crystal  symmetry  system  theory  remark  result
gaseous GeH3F⁺  -  doublet, rearranged, cation of: fluorogermane  ωB97X-D3(BJ)  -  zero-point energy 0.688 eV; harmonic frequency of the softest vibrational mode 159 cm-1; highest harmonic vibrational frequency 3876 cm-1
α-cristobalite SiO2(101) surface with 4.9 single silanol groups per nm²  -  band of the bend of OH bonded to Si (the higher in wavenumber of 2 such; one mode per cell) at the reacting site after the step O-HfCl3* + N2H4 → O-HfCl2(NHNH2)* + HCl (earlier: HfCl4 binds at O-H and loses Cl as HCl), cell area 1.6 nm²  DFT-PBEsol  not checked against measurements; the product may have lower forms; rough, from few k-points  IR intensity per cell summed over both in-plane directions 71 km/mol
polar orthorhombic (Pca21) HfO2 with La on 6.25% of the cation sites and compensating vacancies on 1.56% of the O sites  -  (111) film at 0% biaxial strain, one quasi-random Hf30La2O63 cell  DFT (r2SCAN)  not checked against measurements  tr(ε^S)/3 (static, relative) 22.8; low-frequency dielectric constant along the growth direction at constant strain 23.0; mean optical dielectric constant 4.68; εaa(0) at fixed strain, a being the long axis 20.4; b-axis static k value at fixed strain 24.1; static dielectric constant along the polar c axis at fixed strain 23.9
the gas-phase dissociative ionization e⁻ + Ga(EtCp)Me2 → Ga(EtCp)Me⁺ + CH3 + 2 e⁻  -  -  ωB97M-V//ωB97X-D3(BJ)  not checked against measurements  thermodynamic threshold energy at 0 K 8.30 eV
reaction HCOOH* → CHOH* + O* on Rh(211) precovered with 1.7 hfac per nm²  -  1.78 nm² cell, hfac: hexafluoroacetylacetonate  harmonic transition-state theory on RPBE//rev-vdW-DF2  the search may have missed a lower arrangement of the layer; any barrier to entering the layer is left out  common logarithm of the reaction probability per surface collision from the gas phase at 300 °C, layer blocking not included -13.4
clean (110) surface of tungsten  -  reaction pyridine → C5H4N* + H* (by C-H scission), 1.13 nm² supercell  r2SCAN+rVV10  -  Bader net atomic charge of the reacting W at the saddle point 0.33 e; Bader net atomic charge of the reacting C at the saddle point -0.01 e; Bader net atomic charge of the reacting H at the saddle point -0.13 e
isolated slab with 8 metal-atom layers built from bulk P42/nmc Hf0.5Zr0.5O2 in the (001) orientation  -  indexed using lattice parameters 3.6, 3.6 and 5.2 Å, Hf planes alternating with Zr planes, 2 exchange(s) of type O → 2 F per 26 Å² on each of the two surfaces  r2SCAN+rVV10  not checked against measurements; the film left that phase as it relaxed, and what it became depends on the search  average bond length d_avg of surface F coordinated to 2 metal atoms 2.13 Å; average q_Bader of surface F bound to 2 cations -0.73 e
MoCl5 adsorbed on the Mo(110) surface precovered with 5.3 × 10^14 NH/cm²  -  surface cell area 1.12 nm²  r2SCAN+rVV10//rev-vdW-DF2  the same calculation in rev-vdW-DF2 missed its lab check on clean surfaces; the layer rearranges into a higher form than its reference, and a lower one may exist; an adsorbed state may be short-lived; it may split as it lands  Ead (negative = bound) -6.40 eV; change in adsorption energy relative to the clean surface (positive = weaker binding) 0.55 eV
the gas-phase dissociative electron attachment e⁻ + MoCl(OH) → Mo(OH) + Cl⁻  -  -  r2SCAN-D4//ωB97X-D3(BJ)  not checked against measurements  thermodynamic threshold energy at 0 K 0.66 eV
shorted capacitor of wurtzite Al0.67Sc0.33N (0001) on Pt(111) and under Ti-ended TiN(111)  -  8 cation planes thick, ordered alloy with zigzag chains of the rarer cation, fcc Pt and rock-salt TiN strained to fit the film, abrupt single-domain model, polarized toward the top interface  LDA on r2SCAN+rVV10 geometries  the same calculation in HSE06 missed its lab check; the top electrode is strained by up to 5.6%  electron Schottky barrier height with polarization pointing away from the interface 1.53 eV; electron barrier height for polarization directed toward the interface 1.37 eV; hole Schottky barrier height with polarization pointing away from the interface 1.23 eV; hole SBH at the interface on the head side of the polarization vector 1.39 eV
NbP  I41md  free-standing 0.5 nm thick (100) film, 3 atomic layers, 300 K, current along [001]  PBEsol on rescaled r2SCAN geometries  not checked against measurements; functionals differ widely on its moments  width-normalized ballistic conductance at ΔEF = -0.2 eV 1.79 G₀/nm; width-normalized ballistic conductance at ΔEF = -0.1 eV 1.29 G₀/nm; width-normalized ballistic conductance at ΔEF = +0.1 eV 1.57 G₀/nm; width-normalized ballistic conductance at ΔEF = +0.2 eV 1.45 G₀/nm
unsupported (210) thin film of brookite-phase TiO2 with 6 cation layers  -  Miller indices referred to a 9.2 × 5.4 × 5.1 Å cell, clean surface  r2SCAN+rVV10  not checked against measurements  surface energy γ (mean of both faces) 1.13 J m⁻²; magnitude of the vacuum potential step across the slab 0.02 eV
Hf(NEtMe)4 adsorbed on Ru(0001), with a quarter layer of O in hcp hollows (2×2)  -  molecularly adsorbed at 0.57 per nm²  rev-vdW-DF2  not checked against measurements  energy of adsorption, negative when adsorption is favorable -2.24 eV
Ge–Sn pair (neutral atoms, isolated)  -  lowest electronic state found, unrestricted calculation  scalar-relativistic r2SCAN  -  spin-squared expectation value ⟨S²⟩ at 2.2 Å 2.01
zeta-niobium pentoxide  -  P(i)  DD-RSH-CAM  this charge state isn't settled  nearest-neighbor P-O distance (charge state +5) 1.67 Å; nearest-neighbor P-O distance (charge state +4) 1.66 Å; nearest-neighbor P-O distance (charge state +2) 1.56 Å; nearest-neighbor P-O distance (charge state +1) 1.56 Å; nearest-neighbor P-O distance (charge state -1) 1.76 Å
scandium-doped Hf0.5Zr0.5O2 in the polar Pca2_1 phase, Sc on 6.25% of cation sites with compensating V_O on 1.56% of O sites  -  (001) thin film under 0% biaxial strain, one quasirandom Hf15Zr15Sc2O63 supercell  r2SCAN+rVV10  -  ECN(Sc) 6.2; d_mean(Sc), bond length 2.137 Å; ECN(Hf) 6.7; d_mean(Hf), bond length 2.129 Å; ECN(Zr) 6.7; d_mean(Zr), bond length 2.142 Å
tetragonal HfO2:Si (P42/nmc, Si at 6.25% of cations)  -  epitaxially strained to the (001) plane of the polar phase at +3% biaxial strain, in its own lowest-energy orientation, single Hf30Si2O64 SQS  r2SCAN+rVV10  this method missed its lab check; the tetragonal cell is distorted, and is tetragonal only on average  tr(ε^S)/3 (static, relative) 19.5; static ε^S33 in the film frame, with the fourfold axis in the film plane 21.0; lowest principal clamped static permittivity ε^S 16.4; intermediate principal component of the static permittivity tensor (clamped) 20.7; highest principal static relative permittivity at constant strain 21.4
Xe–Lu pair (neutral atoms, isolated)  -  collision treated classically, repulsive wall only, lowest state found, as a function of relative translational energy  scalar-relativistic ωB97M-V  not checked against measurements  diffusion cross-section Q⁽¹⁾ at E = 100 eV 6.03 Å²; diffusion cross-section Q⁽¹⁾ at E = 300 eV 3.74 Å²; diffusion cross-section Q⁽¹⁾ at E = 1000 eV 2.09 Å²; diffusion cross-section Q⁽¹⁾ at E = 3000 eV 1.17 Å²
Cu2O(100) surface bearing 5.6 bridging OH groups per nm², representing the native oxide of copper  -  reaction O-[C4H12NSi]* + MoCl5 → O-MoCl4* + [C4H12NSi]Cl at a full inhibitor layer of bis(dimethylamino)dimethylsilane (bound by SiMe2(NMe2)2 + H* → SiC4H12N* + C2H7N; 1.4 per nm²), less one molecule per cell,, 1.43 nm² supercell  rev-vdW-DF2//r2SCAN+rVV10  not checked against measurements  transition-state energy relative to the separated reactants 0.52 eV; activation energy Ea referenced to the adsorbed state 2.70 eV; reaction energy to the adsorbed products, relative to the separated reactants -0.83 eV; overall reaction energy, separated reactants to separated products -1.13 eV
trimethyl(pyrrolidino)silane adsorbed on Si(100)-(2×1), with one Cl on each dimer atom  -  molecularly adsorbed at 0.85 per nm²  HSE06-D3//r2SCAN+rVV10  not checked against measurements  energy of adsorption, negative when adsorption is favorable -0.57 eV
bare α-MoO3(010)  -  ligand transfer O* + SiF4 → O-SiF3* + F*, which hands F to a top Mo atom (originally bonded to 6 O), 1.29 nm² cell  r2SCAN+rVV10  the slab may be too thin  new F–Mo bond length in the product 1.92 Å; new Si–O bond length in the product 1.63 Å
non-crystalline In–Ga–Zn oxide with [In]:[Ga]:[Zn] = 3:1:2  -  Zn atom (neighbours O at 1.88, 1.97, 1.98 and 2.05 Å; nearest metal Zn at 2.78 Å), defect-free, melt-quenched sample 2  r2SCAN ΔSCF  not checked against measurements; a learned potential made the glass  ΔBE(Zn 2p) relative to the Zn mean in the defect-free film -0.07 eV
non-crystalline In–Ga–Zn oxide with [In]:[Ga]:[Zn] = 1:1:2  -  O atom (bonded to 1 In and 3 Zn; 3.43 Å from the defect) at interstitial H (charge -1; as a hydroxyl; nearest metals Ga at 2.3 Å, Zn at 2.4 Å, Zn at 2.5 Å, Zn at 2.5 Å and In at 3.1 Å)  DFT (r2SCAN)  not checked against measurements; a learned potential made the glass; it may ionize in a larger cell; metals trap two of the electrons, and in HSE06 such forms are almost never as stable as charge +1; without the cell's charged background, about 0.2 eV higher per unit of positive charge; with the core hole its sign may differ  initial-state oxygen 1s core-electron binding energy minus its mean value in the film without defects -0.10 eV; O 1s binding energy shift without final-state effects, relative to the same atom in the absence of the defect 0.17 eV
loss of one O atom from adsorbed CF3C(O)2CHC(O)CF(O)O to the Cu(111) surface, leaving CF3C(O)2CHC(O)CFO* and O*  -  -  rev-vdW-DF2  this method missed its lab check  forward activation barrier from the adsorbed reactant 0.16 eV